Simulation summary

Crystal	Space group	Method	Result
monoclinic MgAlO(PO4)	P21/c	r2SCAN	single-axis rms displacement u_rms (Mg, 0 K) 0.051 Å; single-axis rms displacement u_rms (Al, 0 K) 0.043 Å; single-axis rms displacement u_rms (P, 0 K) 0.039 Å; single-axis rms displacement u_rms (O, 0 K) 0.058 Å
CaHf(AsO4)2	I-4m2	r2SCAN	single-axis rms displacement u_rms (Ca, 0 K) 0.042 Å; single-axis rms displacement u_rms (Hf, 0 K) 0.028 Å; single-axis rms displacement u_rms (As, 0 K) 0.033 Å; single-axis rms displacement u_rms (O, 0 K) 0.058 Å